Computed values

DFT (r2SCAN) run on Ca4SeSr2Te5 in C2/m finished: energy of formation = -2.00 eV/atom
MS2 run on CsCuF3 in I4/mcm (remark: doubtful: it includes the strain energy of another functional's geometry) finished: energy of formation = -1.97 eV/atom